Computed values

Crystal  Functional  Remark  Result
B₀.₃C₀.₄N₀.₃ glass (mass density 3.336 g cm⁻³)  r²SCAN+rVV10  a learned potential made the glass  Young's modulus 684 GPa; mean coordination 3.81; mean bond length 1.530 Å; formation energy -0.0397 eV/atom; pressure 26 GPa
Si₀.₄₆N₀.₄₆H₀.₀₈ glass (mass density 2.984 g cm⁻³)  r²SCAN+rVV10  a learned potential made the glass  Young's modulus 237 GPa; mean bond length 1.832 Å; formation energy -0.788 eV/atom; pressure 3.0 GPa
Si₀.₂₇B₀.₁₅N₀.₄₇H₀.₁₁ glass (mass density 2.156 g cm⁻³)  r²SCAN+rVV10  a learned potential made the glass  Young's modulus 143 GPa; mean bond length 1.680 Å; formation energy -0.867 eV/atom; pressure -4.2 GPa
C₆₅B₂₂N₁₃ glass (mass density 2.769 g cm⁻³)  r²SCAN+rVV10  a learned potential made the glass  Young's modulus 446 GPa; mean coordination 3.45; mean bond length 1.517 Å; formation energy 0.250 eV/atom; pressure 5.2 GPa
Si₀.₉₃N₀.₀₇ glass (mass density 2.336 g cm⁻³)  r²SCAN+rVV10  a learned potential made the glass  Young's modulus 121 GPa; mean bond length 2.302 Å; formation energy 0.142 eV/atom; pressure -0.60 GPa
H₄₄C₂₉Si₁₇O₁₀ glass (mass density 2.284 g cm⁻³)  r²SCAN+rVV10  a learned potential made the glass  Young's modulus 127 GPa; mean bond length 1.746 Å; formation energy -0.423 eV/atom; pressure 9.8 GPa
Si₀.₆₄C₀.₃N₀.₀₆ glass (mass density 2.448 g cm⁻³)  r²SCAN+rVV10  a learned potential made the glass  Young's modulus 161 GPa; mean bond length 2.053 Å; formation energy 0.153 eV/atom; pressure -6.4 GPa
B₀.₆₁N₀.₀₈H₀.₃₁ glass (mass density 1.175 g cm⁻³)  r²SCAN+rVV10  a learned potential made the glass  Young's modulus 36.4 GPa; mean coordination 5.32; mean bond length 1.747 Å; formation energy -0.0697 eV/atom; pressure -0.64 GPa